DFT results

Crystal & Symmetry & Functional & Result & measured \\
\hline
GdSiS$_3$ & P2$_1$/c & hybrid DFT (HSE06) & theoretical least direct gap 3.21 eV & - \\
CuZn$_2$AlTe$_4$ (copper zinc aluminum telluride) & I$\bar{4}$2m & DFT (r2SCAN) & theoretical least direct gap 1.64 eV & - \\
CsAlS3 & P21/c & hybrid DFT (HSE06) & theoretical least direct gap 3.80 eV & - \\
Ga$_2$SbS$_2$ & P$\bar{3}$ & hybrid DFT (HSE06) & theoretical least direct gap 1.49 eV; theoretical band gap with spin-orbit coupling 1.25 eV & - \\
CsRbBa2Hf2Ta2O12 & P-4m2 & hybrid DFT (HSE06) & theoretical least direct gap 4.31 eV & - \\
wurtzite BeTe & P63mc & hybrid DFT (HSE06) & theoretical least direct gap 3.53 eV; theoretical band gap with spin-orbit coupling 2.59 eV & BeTe (F-43m): smallest direct gap 4.1 eV (298 K), band gap 2.8 eV (indirect) \\
ThTe$_3$ (thorium telluride) & P2$_1$/m & vdW-DF-cx & theoretical least direct gap 0.44 eV & - \\
Ba$_3$O$_4$ & P6$_3$mc & hybrid DFT (HSE06) & theoretical least direct gap 4.13 eV; theoretical band gap with spin-orbit coupling 3.44 eV & - \\